Simulation summary

r2SCAN+rVV10 run on ThPuBr5 (space group P21/m) finished: Th spin moment magnitude (with SOC) = 0.15 μB, Pu spin moment magnitude (with SOC) = 5.06 μB
r2SCAN+rVV10 run on Rb3PtO2 (space group Pnnm) finished: Pt spin moment magnitude (with SOC) = 0.32 μB, O spin moment magnitude (with SOC) = 0.17 μB
r2SCAN run on Ce5ThN6 (space group C2/m) finished: Ce spin moment magnitude (with SOC) = 0.63 μB, net spin moment μS from a spin-orbit calculation = 3.75 μB per formula unit
r2SCAN run on Mn6Co5Ir (space group Immm) finished: Mn spin moment magnitude (with SOC) = 3.09 μB, Co spin moment magnitude (with SOC) = 1.28 μB, net spin moment μS from a spin-orbit calculation = 24.31 μB per formula unit
r2SCAN+U run on PbCrO3 (space group Pm-3m) finished: Cr spin moment magnitude (with SOC) = 1.96 μB, net spin moment μS from a spin-orbit calculation = 2.00 μB per formula unit
r2SCAN run on Ce3PdPt2Sn3 (space group P-62m) finished: Ce spin moment magnitude (with SOC) = 0.94 μB, net spin moment μS from a spin-orbit calculation = 3.21 μB per formula unit
r2SCAN run on Ce2CuSbS5 (space group Ima2) finished: Ce spin moment magnitude (with SOC) = 0.98 μB
r2SCAN+rVV10 run on Sr3UPu2P6 (space group C2/m) finished: U spin moment magnitude (with SOC) = 1.37 μB, Pu spin moment magnitude (with SOC) = 4.20 μB